Computed values

Q: What does harmonic transition-state theory on optB88-vdW//rev-vdW-DF2 give for the elementary step SiCl2SiCl3(ad) → SiCl3(ad) + SiCl2(ad) on HfSi(210) terminated by Si atoms (axis order b < c < a) (remark: the same calculation in rev-vdW-DF2 missed its lab check on barriers; the saddle is mainly another motion than the bond's breaking; further bonds break past the saddle)?
A: The log10 of the forward rate coefficient in s⁻¹ at 200 °C is 5.5, the log10 of the forward rate coefficient in s⁻¹ at 300 °C is 6.9, the log10 of the forward rate coefficient in s⁻¹ at 400 °C is 7.9 and the base-10 logarithm of the per-site reverse rate constant in s⁻¹ at 300 °C and unit coverages is 0.2.